According to DFT-HSE06, (Ca, Sn)-codoped w-GaN with Ca on 8.33% and Sn on 8.33% of cation sites (stress-free, one quasi-random Ga40Ca4Sn4N48 cell) (remark: this method missed its lab check) has a computed band gap (counting any defect levels) of 2.41 eV. At the HSE06 on r2SCAN+rVV10 geometries level, (Mg, Zr)-codoped w-AlN with Mg on 16.7% and Zr on 16.7% of cation sites ((0001) film at +2% biaxial strain, one quasi-random Al32Mg8Zr8N48 cell) (remark: this method missed its lab check) shows a computed band gap (counting any defect levels) of 2.95 eV.